Computed values

When the point defect Ge_Si in NbSi2 (niobium disilicide) (space group P6_222) is calculated with DFT-r2SCAN (remark: not checked against measurements), the defect formation energy relative to the lowest-energy Ge site at the Nb-rich limit where a native defect becomes spontaneous is 0.00 eV, the defect formation energy relative to the lowest-energy Ge site at the Si-rich limit where a native defect becomes spontaneous is 0.00 eV and the formation energy relative to the most stable Ge site, at the midpoint of the chemical potential range is 0.00 eV.